Q: What does TASK on r2SCAN geometries give for Si:V (Fd-3m, 3.12 at.% substitutional, N_V = 1.5×10²¹ cm⁻³) (neutral dopants in a periodic supercell, undoped r2SCAN lattice parameters, without SOC) (remark: not checked against measurements; its carriers are neither clearly free nor bound; the valence band edge is ill-defined)?
A: The band center of the minority-spin V d impurity band in the conduction band relative to E_VBM is 3.01 eV, the bottom of the V d level in the conduction band in the minority-spin channel, referenced to the valence band maximum is 2.19 eV, the upper edge of the minority-spin vanadium d level in the conduction band above the valence-band maximum is 4.18 eV, the degree of filling of the minority-spin vanadium d impurity level lying in the conduction band is 0.0 % and the V site projection of the spin-minority V d-derived conduction-band state is 36 %.